Calculated properties

Crystal & Case & Method & Remark & eQV_zz/h at the ¹⁷O nucleus [MHz] & N↑ − N↓ in the atom's Voronoi cell [electrons] \\
\hline
m-hafnia & tin-for-hafnium substitution adjacent to a tungsten-for-hafnium substitution, charge -1, spin 1/2, about C1 symmetry, nucleus: O with 3 Hf at 2.09 to 2.20 Å and 1 Sn at 2.39 Å, 4.11 Å from the atom with the most spin & r²SCAN on HSE06 geometries & this charge is never the stable one; may be spin-contaminated & -1.21 & -0.045 \\
alpha-aluminum oxide & lanthanum-for-aluminum substitution adjacent to a zirconium-for-aluminum substitution, charge -1, spin 1, about C1 symmetry, nucleus: O with 2 Al at 1.72 to 1.80 Å, 1 Zr at 2.13 Å and 1 La at 2.16 Å, 2.13 Å from the atom with the most spin & r²SCAN on HSE06 geometries & - & 3.12 & 0.077 \\